Task: estimate the PET-MAD-S 1.6 (machine-learned potential) result for InGa4P2Sb3 (Imm2).
Answer: G$_{VRH}$ 33.08 GPa, Young's modulus (Voigt–Reuss–Hill average) 82.87 GPa, frequency of the highest optical mode at Γ in the computed cell 346.7 cm-1, ΔE$_{mix}$ vs. Imm2 In$_{5}$P$_{2}$Sb$_{3}$ and Imm2 Ga$_{5}$P$_{2}$Sb$_{3}$ 12.40 meV atom⁻¹, Poisson's ratio from the Hill-averaged bulk and shear moduli 0.253 and Vickers hardness H$_{V}$ from an empirical formula 4.995 GPa